1. Zr2CrFe3 [R-3m, no. 166]: PET-OMat-S (machine-learned potential) (remark: not the ground state) arithmetic mean of the Voigt and Reuss shear moduli 47.46 GPa, Young's modulus (Voigt–Reuss–Hill average) 125.2 GPa, elastic tensor component C11 210.3 GPa, elastic tensor component C12 83.01 GPa, elastic tensor component C13 81.12 GPa, elastic tensor component C33 144.8 GPa
2. K2Tl3InBr6 [C2, no. 5]: PBEsol arithmetic mean of the Voigt and Reuss shear moduli 7.32 GPa, Young's modulus (Voigt–Reuss–Hill average) 19.47 GPa, maximum zone-centre phonon frequency ω_max of the modelled cell 122.6 1/cm, ΔH_mix relative to KTl2Br3 (Immm) and KIn2Br3 (Immm) 0.088 meV atom⁻¹, isotropic Poisson ratio (VRH) 0.329, longitudinal wave velocity of the polycrystalline aggregate 2.383 km/s